First-principles data

harmonic transition-state theory on RPBE//rev-vdW-DF2 gives CH₃CH(CH₃)OH* → CH₃CH(CH₂)OH* + H* on EtCp-precovered Ru(0001) (1.9 EtCp/nm²) (slab area 1.59 × 10⁻¹⁴ cm² per cell) (remark: any barrier to entering the layer is left out; may be too fast, as any rise to the separated fragments isn't counted) a log10 γ (reaction probability per gas-phase collision with the surface, no blocking by the layer, 300 °C) of -20.9.

harmonic transition-state theory on RPBE//rev-vdW-DF2 predicts that the decomposition of surface-bound NH₃ to surface-bound NH₂ and H on Mo(110) with 1.7 coadsorbed (CH₃)₃CN per nm² (slab area 1.75 × 10⁻¹⁴ cm² per cell) (remark: any barrier to entering the layer is left out) has a log10 γ (reaction probability per gas-phase collision with the surface, no blocking by the layer, 300 °C) of -4.7.

harmonic transition-state theory on rev-vdW-DF2 gives Rh(CH₂CHCH₂)₃* dissociation into Rh(CH₂CHCH₂)₂* and CH₂CHCH₂* on O-precovered Rh(111) (5.1 O/nm²) (slab area 1.57 × 10⁻¹⁴ cm² per cell) (remark: this method missed its lab check on clean surfaces' barriers; any barrier to entering the layer is left out; only an estimate, as no saddle converged; may be too fast, as any rise to the separated fragments isn't counted) a log10 γ (reaction probability per gas-phase collision with the surface, no blocking by the layer, 300 °C) of 0.0.

harmonic transition-state theory on rev-vdW-DF2 predicts that the reaction Cu(hfac)2* → Cu(CF3C(O)CC(CF3)O)(hfac)* + H* on Al-terminated θ-CuAl2(001) precovered with 0.5 hfac per nm² (1.83 nm² cell, hfac: hexafluoroacetylacetonate) (remark: this method missed its lab check on clean surfaces' barriers; the surface itself rearranges; may be too fast, as any rise to the separated fragments isn't counted) has a log10 γ (reaction probability per gas-phase collision with the surface, no blocking by the layer, 300 °C) of 0.0.

harmonic transition-state theory on optB88-vdW//rev-vdW-DF2 predicts that the reaction MoF5* → MoF4* + F* on Si-terminated tetragonal MoSi2(112) precovered with 7.3 H per nm² (1.24 nm² cell) (remark: the same calculation in rev-vdW-DF2 missed its lab check on clean surfaces' barriers; the layer rearranges into a higher form than its reference, and a lower one may exist; no saddle, as the path falls straight to the products; may be too fast, as any rise to the separated fragments isn't counted; further bonds break past the saddle) has a log10 γ (reaction probability per gas-phase collision with the surface, no blocking by the layer, 300 °C) of 0.0.